Crystal  System  Theory  Remark  Result
hydroxylated anatase TiO₂(001) surface (4.7 terminal OH/nm²)  Ti atom (in C11H19O2Ti; bonded to 2 O and 5 C, and to O of the surface) of the adsorbed product of the step O-Ti(C5Me5)(OMe)2* + H2O → O-Ti(C5Me5)(OH)(OMe)* + MeOH (earlier: Ti(C5Me5)(OMe)3 binds at O-H and loses OMe as MeOH), surface coverage 0.78 nm⁻²  HSE06 ΔSCF on r2SCAN+rVV10 geometries  its lab check passed, but had no case like this; the real surface's full reconstruction is left out; the product may have lower forms; less sure for a transition metal in a compound  XPS chemical shift of Ti 2p3/2 from the substrate component -1.38 eV
clean TiN(100) surface  surface Ti atom (bonded to 5 N, and to N of the adsorbate; 0.4 Å above the adsorbate-free surface's top heavy atom) beside intact adsorbed NH, surface coverage 0.86 nm⁻²  r2SCAN ΔSCF on r2SCAN+rVV10 geometries  its lab check passed, but had no case like this; a bond of the surface opens  XPS chemical shift of Ti 2p3/2 from the substrate component 0.37 eV; initial-state component of the Ti 2p3/2 binding energy shift with respect to the substrate line -0.45 eV; final-state term of ΔEB(Ti 2p3/2) relative to the substrate peak 0.82 eV